[DFT (PBEsol)] MgZnO2 (space group Cmmm), neutral Zn vacancy, 32-atom cell: M_tot per cell = 2 μ_B, largest local magnetic moment (spin contribution) = 0.297 μ_B
[DFT-LDA] Ti2AgCu intermetallic (space group P4mm, tetragonal), (110)-oriented surface, film thickness 6.7 Å (remark: doubtful: it includes the strain energy of another functional's geometry): γ_surf = 2.06 J m⁻²
[RPBE] In2BAs3 (space group Imm2, orthorhombic), (100)-oriented surface, film thickness 3.9 Å (remark: doubtful: it includes the strain energy of another functional's geometry): γ_surf = 0.16 J m⁻²
[DFT (PBE)] FeB-type YPt (space group Pnma, orthorhombic), (010)-oriented surface, film thickness 9.0 Å (remark: doubtful: it includes the strain energy of another functional's geometry): γ_surf = 1.32 J m⁻²
[DFT (PBEsol)] RuIrGaAl intermetallic (space group P4mm, tetragonal), (110)-oriented surface, film thickness 4.2 Å: work function = 4.80 eV
[r2SCAN meta-GGA] Mg4Ag5Cd intermetallic (space group P4/mmm, tetragonal), indium substituting for magnesium (InMg) (site 1 of 2), 6.25% In-doped: lattice parameter along the a axis = 3.272 Å, unit-cell parameter c = 16.96 Å, average distance from the impurity site to the 8 nearest atoms = 2.905 Å, relative change in volume per atom = 0.365 %
[r2SCAN meta-GGA] AlSc4N5 (space group R-3m): lattice parameter along the a axis = 3.125 Å, unit-cell parameter c = 38.14 Å
[DFT-LDA] B20 manganese silicide, (001)-oriented surface, film thickness 9.0 Å: net magnetic moment μ = 0.71 Bohr magnetons per atom
[DFT (PBE)] Ga2AlBi3 (space group I-4m2), (100) surface, 6.7 Å film: electronic density of states near the Fermi level (within about 0.2 eV) = 0.184 states/eV per atom
[rev-vdW-DF2] L12 Fe3Ni (space group Pm-3m): net magnetic moment μ = 1.41 Bohr magnetons per atom
[revPBE] Ba2ZrRuO6 (barium zirconium ruthenium oxide) (space group Fm-3m, cubic): average volume per atom = 14.3 Å³ per atom
[DFT (PBEsol)] CsCl-type cobalt monoaluminide, (110)-oriented surface, film thickness 12.0 Å: work function = 4.97 eV
[r2SCAN meta-GGA] Ge (germanium) (space group Ia-3, cubic), (110)-oriented surface, 4.9 Å thick hydrogen-passivated film: ionization potential (IP) = 5.01 eV
[RPBE] ScHfSi (space group P63/mmc): electronic density of states near the Fermi level (within about 0.2 eV) = 0.963 states/eV per atom
[HSE06 hybrid DFT] PbTiO3 (lead titanium oxide) (space group Cmm2, orthorhombic), phosphorus substituting for oxygen (PO) (2-fold site), -2.4% biaxial strain in the (110) plane, 1/24 doping (remark: doubtful): calculated max. energy gap near EF = 1.248 eV
[r2SCAN meta-GGA] Li3PS2Se2 (space group P-42_1m, tetragonal), neutral sulfur vacancy defect (VS), 32-atom supercell, referenced to the pure elements (remark: doubtful: it includes the strain energy of another functional's geometry): ΔEf = 1.53 eV
[DFT (PBE)] RhCo intermetallic (space group R-3m, rhombohedral): net magnetic moment μ = 1.21 Bohr magnetons per atom
[DFT-LDA] NiClI (space group R3m), sheet, 3 layers: largest local magnetic moment (spin contribution) = 1.177 μ_B
[DFT (PBEsol)] WMoGeSi3 (space group P4mm): lattice parameter along the a axis = 3.224 Å, unit-cell parameter c = 7.918 Å, theoretical density = 8.809 g/cm^3, mean nearest-neighbour (NN) spacing = 2.595 Å, smallest interatomic separation = 2.563 Å
[DFT (PBE)] BaPtP (barium platinum phosphide) (space group P2_13, cubic), tellurium substituting for phosphorus (TeP), 1 of 8 replaced: substitution energy E_sub = 0.41 eV
[PBE+D3(BJ)] InGaS2 (space group R3m), sheet, 2 layers: energy of cleavage = 0.30 J m⁻²
[DFT-LDA] SnGeSSe (space group P2_1/m, monoclinic), two-dimensional structure, N = 2 layers: ionization potential (IP) = 4.94 eV
[r²SCAN+rVV10] Bi2Sb2SeTe5 (space group C2/m, monoclinic), two-dimensional structure, N = 2 layers: ionization potential (IP) = 5.02 eV
[DFT (PBEsol)] Mg3Se2S (space group Cmc21): average volume per atom = 24.9 Å³ per atom